Within the study of a defect (r²SCAN+rVV10, against HSE06's band edges), Cu replacing Cd in ZnCd3Te4 (space group #121) is found to have a defect formation energy (DFE) with EF at the center of the band gap, under defect-favoring growth conditions of 0.17 eV and a defect formation energy at mid-gap on the lowest-energy site under the most favorable growth conditions of 0.17 eV. O vacancy in NdIO5 (space group C2/c) was studied in the study of a defect (r²SCAN, against HSE06's band edges), where its defect formation energy (DFE) with EF at the center of the band gap, under defect-favoring growth conditions equals 0.77 eV and its defect formation energy at mid-gap on the lowest-energy site under the most favorable growth conditions equals 0.74 eV. Interstitial Co in Pb5Zr2Ti3O15 (space group Pmm2) was studied in the study of a defect (r²SCAN, against HSE06's band edges, with one trapped carrier's self-interaction removed), where its defect formation energy (DFE) with EF at the center of the band gap, under defect-favoring growth conditions equals 0.72 eV and its midgap interstitial formation energy E_form relative to the elemental phase equals 0.72 eV. Au replacing Cd in Cd4Se3S (space group #31) was studied in the study of a defect (r²SCAN+rVV10, against HSE06's band edges, with one trapped carrier's self-interaction removed), where its defect formation energy (DFE) with EF at the center of the band gap, under defect-favoring growth conditions equals 1.11 eV. Within the study of a defect (r²SCAN, against HSE06's band edges), P at an interstitial site in velikite (SnHgCu2S4) is found to have a defect formation energy (DFE) with EF at the center of the band gap, under defect-favoring growth conditions of 2.89 eV and a midgap interstitial formation energy E_form relative to the elemental phase of 2.77 eV. Within the study of a defect (r²SCAN+rVV10, against HSE06's band edges), Ni replacing Bi in BiAsTe3 (space group #11) is found to have a defect formation energy (DFE) with EF at the center of the band gap, under defect-favoring growth conditions of 1.07 eV and a defect formation energy at mid-gap on the lowest-energy site under the most favorable growth conditions of 1.07 eV. Interstitial H in Cu2HfSe3 (space group C2/m) was studied in the study of a defect (r²SCAN+rVV10, against HSE06's band edges), where its defect formation energy (DFE) with EF at the center of the band gap, under defect-favoring growth conditions equals 1.68 eV. Within the study of a defect (r²SCAN, against HSE06's band edges), Co replacing In in zinc-blende indium monophosphide (space group #216) is found to have a defect formation energy (DFE) with EF at the center of the band gap, under defect-favoring growth conditions of 1.69 eV.